DFT results

## monoclinic C5 Cl2 La4 in No. 12, crystal structure from r²SCAN, cell edges b, c, a in order of increasing length
GGA-PBEsol results
mean Fermi velocity: 4.36 ×10⁵ m/s

## wurtzite Al0.75Sc0.25N with Ga on 8.33% of the cation sites, (0001) film at -2% biaxial strain, one quasi-random Al32Sc12Ga4N48 cell, single domain
r²SCAN results
remark: the same calculation in r2SCAN+rVV10 missed its lab check
piezoelectric constant d33,f of a clamped film (along its normal): 4.82 pm/V

## non-crystalline InGaZnO4 formed by cooling at 270 kelvin per picosecond, Zn atom (neighbours O at 1.92, 1.95 and 1.97 Å; H at 1.71 Å; nearest metal In at 2.90 Å; 1.71 Å from the defect) at interstitial H (charge -1; as H on metal; nearest metals Zn at 1.7 Å, In at 1.9 Å, Ga at 2.9 Å, In at 3.1 Å and Ga at 3.5 Å)
HSE06 on r²SCAN geometries results
remark: such values missed their lab check; a learned potential made the glass; usually not the lowest form at this charge; includes a lasting rearrangement of the glass
quadrupole coupling C_Q of ⁶⁷Zn: 14.7 MHz
field-gradient asymmetry η: 0.53

## amorphous SiO2 with 4.1 OH/nm², reaction O-H* + HfI4 → O-HfI3* + HI at a full inhibitor layer of butylphosphonic acid (bound by BuPO3H2 + OH* → PC4H10O3* + H2O; 3.4 per nm²), less one molecule per cell,, simulation cell cross-section 1.45 nm²
HSE06-D3(BJ)//r²SCAN+rVV10 results
remark: not checked against measurements; an unconfirmed saddle; one patch of a glass that a learned potential made; the slab has a lower form
transition-state energy (relative to the separated reactants): -1.07 eV
activation barrier (from the adsorbed state): 1.43 eV
shift of the transition-state energy by the inhibitor (inhibited less uninhibited surface, each at its best site): -0.13 eV

## near-interface regular oxygen atom, a-SiO2 on a-InGaZnO4, model no. 2, 2.1 Å into the amorphous InGaZnO4 from interface 2, total charge +1, reaction: O-H → H on another O, sought towards the channel's middle
r²SCAN + harmonic transition-state theory results
remark: one path at one site in one model; an end point may not be fully relaxed; only H's modes are counted; no tunnelling; not checked against measurements
kinetic isotope effect on the reverse rate, hydrogen over deuterium (at 125 °C): 2.6
kinetic isotope effect on the reverse rate, hydrogen over deuterium (at 400 °C): 1.8

## gaseous TiCl2(NH3)⁺, doublet, cation of: amminedichlorotitanium
ωB97X-D3(BJ) results
Hirshfeld charge on the Ti atom: 0.72 e
Hirshfeld charge on each Cl atom: -0.07 e
Hirshfeld charge on the ammine ligand: 0.41 e
Hirshfeld spin population on the Ti atom: 0.99
Hirshfeld spin population on each Cl atom: -0.01
Hirshfeld spin population on the ammine ligand: 0.03

## cyclo[CCHCHCHCH]* + * → cyclo[CCCHCHCH]* + H* over Mo(111)
harmonic transition-state theory on optB88-vdW//rev-vdW-DF2 results
remark: the same calculation in rev-vdW-DF2 missed its lab check on barriers
log10 of the forward rate constant in s⁻¹ (200 °C): 8.9
log10 of the forward rate constant in s⁻¹ (300 °C): 9.6
log10 of the forward rate constant in s⁻¹ (400 °C): 10.1
log10 of the backward rate constant in s⁻¹ (300 °C, per site at unit coverages): 2.9

## In-Ga-Zn oxide (amorphous, 4:2:3 metal atomic ratio), In atom (bonded to 6 O; 3.61 Å from the defect) at interstitial H (charge +1; as a hydroxyl; nearest metals Zn at 2.4 Å, In at 2.5 Å, Zn at 2.5 Å, In at 2.6 Å and In at 2.6 Å)
HSE06 on r²SCAN geometries results
remark: such values missed their lab check, which had only other elements; a learned potential made the glass
quadrupole coupling C_Q of ¹¹⁵In: 120 MHz

## octafluorocyclobutane adsorbed on a free sheet of graphene, coverage 0.77 per nm², intact
RPBE-D3//r²SCAN+rVV10 results
remark: not checked against measurements
adsorption energy (negative if bound): -0.21 eV

## the gas-phase ion-pair formation e⁻ + InCl2(OH) → InCl2⁺ + OH⁻ + e⁻
r²SCAN-D4//ωB97X-D3(BJ) results
remark: not checked against measurements
thermochemical threshold energy at 0 K: 9.95 eV

## pristine anatase TiO2(101), ordered monolayer of the thiol C12H10S (R-SH → RS* + H*, R = biphenyl-4-yl, H* on a surface anion), 2-molecule cell, 3.45 molecules/nm²
rev-vdW-DF2 results
remark: this kind of calculation missed its lab check; protons moved, so the layer isn't quite the equation's product
monolayer thickness (from the uncoated surface's top atom to the molecules', not counting H): 8.1 Å

## Ca3Zr2O7 member of the Ruddlesden-Popper homologous series, (001) film at 0% biaxial strain, space group Cmc21
r²SCAN+rVV10 results
remark: not checked against measurements
effective coordination number of Zr: 6
largest displacement of Zr from its ideal site: 0.13 Å
largest displacement of O from its ideal site: 0.70 Å

## non-defect Hf-O bond near the interface of a-SiO2 covered by a-HfO2, 2.1 Å into the amorphous HfO2 from interface 1, total charge 0, reaction: among the atoms of Hf-O + NH3, a step that breaks Hf-O, Hf-O, Hf-O, Hf-O, Hf-O, Hf-O, Hf-O and N-H and forms Hf-O, Hf-N, Hf-O and O-H
r²SCAN results
remark: one path at one site in one model; a more direct path may be much lower; an end point may not be fully relaxed; more than one step, with one saddle converged; only H's modes are counted, with one too many at the saddle; not checked against measurements
zero-point correction to the forward barrier (with hydrogen): -0.038 eV
zero-point correction to the forward barrier (with deuterium): -0.027 eV
zero-point correction to the reverse barrier (with hydrogen): 0.002 eV
zero-point correction to the reverse barrier (with deuterium): 0.001 eV
zero-point correction to the reaction energy (with hydrogen): -0.039 eV
zero-point correction to the reaction energy (with deuterium): -0.028 eV

## gas-phase dissociation AlMe(NEt2)⁻ → Al(NEt2) + CH3⁻
ωB97M-V//ωB97X-D3(BJ) results
remark: not checked against measurements
dissociation energy at 0 K: 2.60 eV

## the reaction CH3C(O)2CHC(CH3)O* → acac* + O* on Rh(211), acac: acetylacetonate
optB88-vdW//rev-vdW-DF2 results
remark: the same calculation in rev-vdW-DF2 missed its lab check
activation barrier from the adsorbed reactant: 0.35 eV

## hydroxyl-covered monoclinic HfO2(-111) with OH densities of 2.3 nm⁻² (terminal) and 2.3 nm⁻² (bridging), surface O atom (bonded to 3 Hf, and to Zr of the adsorbate; 1.3 Å below the adsorbate-free surface's top heavy atom) beside reacted ZrCl4 (split into Cl3Zr (on Hf and O) and Cl (on Hf)), adsorbate coverage of 0.76 per nm²
r²SCAN on r²SCAN+rVV10 geometries results
remark: other products may be lower
Bader charge of O (ground state): -1.36 e
Bader charge of O (with the core hole, counting its charge): -0.84 e